Zr<sub>2</sub>InBi<sub>2</sub> (P4/mbm, No. 127) by r2SCAN+rVV10 → total DOS at the Fermi energy calculated with SOC 0.59 per eV per atom
Rb<sub>2</sub>Si<sub>3</sub>B<sub>2</sub>O<sub>10</sub> (Fdd2, No. 43) by r²SCAN → Bader volume averaged over Rb sites 26.1 Å^3, Bader volume averaged over Si sites 2.7 Å^3, Bader volume averaged over B sites 1.1 Å^3, Bader volume averaged over O sites 15.6 Å^3
BaFe2I8 (C2/m) by r2SCAN+U+rVV10 → T<sub>MF</sub> 58 K, Θ<sub>CW</sub> -135 K, magnon bandwidth W 7.8 meV, maximum spin wave speed c<sub>max</sub> 5.7 km/s
Zr<sub>2</sub>Co<sub>2</sub>Al (P4/mbm, No. 127) by r²SCAN → Zr-4d N(E<sub>F</sub>) per eV per Zr atom 0.95, Co-3d N(E<sub>F</sub>) per eV per Co atom 0.53, Al-3p N(E<sub>F</sub>) per eV per Al atom 0.42
SrLa<sub>2</sub>Ir<sub>9</sub> (R-3m, No. 166) by r²SCAN → average imaginary part of the interband relative permittivity (800–2500 nm) 52
C<sub>6</sub>H<sub>6</sub>Cl<sub>2</sub>CuN<sub>4</sub> (P2<sub>1</sub>, No. 4) by r2SCAN+rVV10 → density of states effective mass for electrons 25 m0, effective density of states in the conduction band at 300 K 3.1e+21 cm^-3, gap to the next-higher conduction band in the same spin channel 0.00 eV, hole effective mass 14 m0, valence band DOS mass 11 m0, valence band effective density of states N<sub>v</sub> at 300 K 8.8e+20 cm^-3
Sc<sub>2</sub>HfCu<sub>4</sub>Si<sub>4</sub> (Immm, No. 71) by r²SCAN → bulk elastic modulus 141 GPa
PbMn<sub>2</sub>Br<sub>6</sub> (C2/m, No. 12) by r2SCAN+U+rVV10 → mean Bader effective charge Q<sub>B</sub> of Pb 1.17 e, mean Bader effective charge Q<sub>B</sub> of Mn 1.36 e, mean Bader effective charge Q<sub>B</sub> of Br -0.65 e